{"compound": "Ru(0001) with a terrace Cl coverage of 6.0 nm⁻²", "system": "etch step *RuO3 + *Cl → RuO3Cl(g) (the Ru is an adatom, and takes Cl from the terrace), 1.01 nm² surface cell", "method": "r2SCAN+rVV10", "remark": "not checked against measurements; the product is barely a minimum", "reaction energy (to the adsorbed products, before desorption) [eV]": 0.98}
{"compound": "the reaction OSiO* → SiO* + O* on Mo(110)", "method": "rev-vdW-DF2", "remark": "not checked against measurements", "reaction energy (each species adsorbed separately) [eV]": -0.56}